Formula & Space group & Functional & Result \\
\hline
Pt$_3$Ti$_3$Sc$_2$Y & Amm2 & r²SCAN & crystal density 8.705 g/cm^3; average nearest-neighbor distance ⟨d$_{NN}$⟩ 2.634 Å; lattice parameter a 4.499 Å; b-axis lattice constant 11.65 Å; unit-cell edge length c 6.609 Å; average distance from Sc to its 15 nearest neighbors 3.205 Å \\
Ba6Mg6AsP5H6 & P31m & HSE06 & crystal density 3.920 g/cm^3; average nearest-neighbor distance ⟨d$_{NN}$⟩ 2.258 Å; lattice parameter a 7.657 Å; unit-cell edge length c 10.06 Å; average distance from As to its 3 nearest neighbors 2.631 Å; average distance from P to its 3 nearest neighbors 2.569 Å \\
AlCuAg$_2$Te$_4$ & C2 & PBEsol & crystal density 5.977 g/cm^3; average nearest-neighbor distance ⟨d$_{NN}$⟩ 2.583 Å; average distance from Cu to its 4 nearest neighbors 2.524 Å \\
Au$_3$LiNa$_2$C$_6$ & R32 & PBEsol & crystal density 5.142 g/cm^3; average nearest-neighbor distance ⟨d$_{NN}$⟩ 1.737 Å; lattice parameter a 7.193 Å; average distance from Li to its 6 nearest neighbors 2.282 Å; average distance from Na to its 6 nearest neighbors 2.595 Å \\